First-principles data

harmonic transition-state theory on optB88-vdW//rev-vdW-DF2 run on the reaction CCCC(CF2)O* → CCCC(CF)O* + F* on Al/Cu-terminated η2-CuAl(001) (axes b < c < a) (remark: the same calculation in rev-vdW-DF2 missed its lab check on barriers; the saddle has no imaginary mode on a rigid slab; the saddle is mainly another motion than the bond's breaking) finished: log10 k_fwd (s⁻¹) at 200 °C = 10.0, log10 k_fwd (s⁻¹) at 300 °C = 10.4, log10 k_fwd (s⁻¹) at 400 °C = 10.7
HSE06 on r²SCAN geometries run on amorphous mixed oxide of indium, gallium and zinc in the atomic proportions 1:1:4, O atom (bonded to 1 In, 1 Ga and 1 Zn; 2.60 Å from the defect) at an O vacancy (charge +2; the missing O was bonded to 1 In and 3 Zn; nearest metals Zn at 1.8 Å, Zn at 2.0 Å, Zn at 2.2 Å, In at 2.4 Å and Ga at 3.5 Å) (remark: such values missed their lab check; a learned potential made the glass) finished: ¹⁷O NMR quadrupolar coupling parameter C_Q = 5.19 MHz